First-principles data

formula & case & method & remark & activation barrier from reactants adsorbed at infinite separation [eV] \\
\hline
reaction Ir(EtCp)(CO)2* + H* → Ir(CO)2* + EtCpH* on Ir(111) & EtCpH: 1-ethylcyclopentadiene & optB88-vdW//rev-vdW-DF2 & the same calculation in rev-vdW-DF2 missed its lab check; the saddle is only one stage's, and another may be higher; DFT didn't follow the whole path & 1.50 \\
surface reaction CH₃C(CH)CH₂(ads) + O(ads) → CH₂C(CH)CH₂(ads) + OH(ads) on Ru(101̄5) & - & rev-vdW-DF2 & this method missed its lab check & 1.47 \\
surface reaction MoF₂(ads) + H(ads) → MoF(ads) + HF(ads) on Mo(111) & - & rev-vdW-DF2 & this method missed its lab check & 1.71 \\
the reaction C2H2* + O* → CHC* + OH* on Rh(211) & - & r2SCAN+rVV10//rev-vdW-DF2 & the same calculation in rev-vdW-DF2 missed its lab check; the slab's lower magnetic state isn't used & 1.33 \\